compound & space group & functional & result \\
\hline
monoclinic Y$_4$RuIn$_2$ & #12 & DFT (r2SCAN) & yttrium 4d occupation number per atom 1.9; DOS-weighted average of E − E$_F$ over occupied Y 4d states -1.56 eV; ruthenium 4d occupation number per atom 7.5; DOS-weighted average of E − E$_F$ over occupied Ru 4d states -2.00 eV; indium 5s occupation number per atom 1.2; DOS-weighted average of E − E$_F$ over occupied In 5s states -5.69 eV \\
orthorhombic Rb$_2$TlAlSb$_2$ & #72 & r2SCAN+rVV10 & rubidium 4p occupation number per atom 6.0; occupied Rb 4p band center relative to the valence band maximum -12.68 eV; thallium 6s occupation number per atom 1.8; occupied Tl 6s band center relative to the valence band maximum -5.73 eV; thallium 6p occupation number per atom 1.4; aluminum 3p occupation number per atom 1.9 \\
hexagonal La$_3$RuAl$_3$Si$_2$ & #189 & DFT (r2SCAN) & aluminum 3p occupation number per atom 2.0; DOS-weighted average of E − E$_F$ over occupied Al 3p states -2.99 eV; silicon 3p occupation number per atom 2.9; DOS-weighted average of E − E$_F$ over occupied Si 3p states -2.20 eV \\
orthorhombic La$_2$IrSn & #63 & DFT (r2SCAN) & lanthanum 5d occupation number per atom 2.1; DOS-weighted average of E − E$_F$ over occupied La 5d states -2.33 eV; lanthanum 4f occupation number per atom 0.2; DOS-weighted average of E − E$_F$ over occupied La 4f states -1.99 eV; iridium 5d occupation number per atom 8.0; DOS-weighted average of E − E$_F$ over occupied Ir 5d states -2.71 eV \\